HSE run on GdGe2MnO7 (space group Cmme, orthorhombic), neutral argon interstitial, 44-atom cell, from the pure elements (remark: doubtful: it includes the strain energy of another functional's geometry) finished: formation enthalpy = 5.93 eV